crystal; space group; system; theory; adsorption energy of the undissociated H2 molecule with the r²SCAN meta-GGA [eV]
N3Sc2Ta; Pnma, orthorhombic; (010)-oriented surface; r²SCAN; -0.10
ScGe2; Cmcm; (111) surface; r²SCAN; -0.19
Bi2GeO5; Cmc21, orthorhombic; (310)-oriented surface; r²SCAN; -0.08
Al4FeMn; P4/mmm, tetragonal; (110)-oriented surface; r²SCAN; -0.16
Fe4Ni; R-3m, rhombohedral; (01-15)-oriented surface; r²SCAN; -0.24
TcZr2; Cmcm, orthorhombic; (001)-oriented surface; r²SCAN; -0.21
Nd2TeZn2; R-3m, rhombohedral; (01-15)-oriented surface; r²SCAN; -0.12
Ca6BiO8; Fm-3m; (100) surface; r²SCAN; -0.07
Ag3BO3; R32; (10-11) surface; r²SCAN; -0.16
pyrite-type CdS2; Pa-3, cubic; (100)-oriented surface; r²SCAN; -0.06
CN2Zn; I-42d, tetragonal; (110)-oriented surface; r²SCAN; -0.11
Ti4TaN4; I4/m; (001) surface; r²SCAN; -0.13
Bi3GeSe6; Cmc21, orthorhombic; (021)-oriented surface; r²SCAN; -0.06
TaBO4; I41/amd; (100) surface; r²SCAN; -0.13
Ti3O3N2; Cmcm; (110) surface; r²SCAN; -0.11
orthorhombic Ba2O4Si; Pnma, orthorhombic; (101)-oriented surface; r²SCAN; -0.11
LaMg6Zn2; P4/mmm; (112) surface; r²SCAN; -0.15
La2SnTe; I41/amd; (100) surface; r²SCAN; -0.15
O3PdS; P21/m, monoclinic; (001)-oriented surface; r²SCAN; -0.39
GaCr4S8; F-43m; (100) surface; r²SCAN; -0.09
AlLiSe4Zn2; I-42m, tetragonal; (101)-oriented surface; r²SCAN; -0.16
Gd7Ni2Te2; Imm2, orthorhombic; (011)-oriented surface; r²SCAN; -0.11
O4SnTi; P-421m, tetragonal; (110)-oriented surface; r²SCAN; -0.18
Sc2Mo3O12; Pbcn; (100) surface; r²SCAN; -0.14
Sc2InSe4; Cmcm; (001) surface; r²SCAN; -0.13
C2CrTi; P63/mmc, hexagonal; (10-10)-oriented surface; r²SCAN; -0.40
CeP2Tc4; Cmmm, orthorhombic; (010)-oriented surface; r²SCAN; -0.12
BaOPbTe; Pnma, orthorhombic; (001)-oriented surface; r²SCAN; -0.06
InTe3Y4; Cmmm, orthorhombic; (010)-oriented surface; r²SCAN; -0.20
ScTi2N3; Immm; (010) surface; r²SCAN; -0.10
Ca3Cr2O7; Cmc21, orthorhombic; (100)-oriented surface; r²SCAN; -0.09
B2ReTi2; P4/mbm, tetragonal; (201)-oriented surface; r²SCAN; -0.25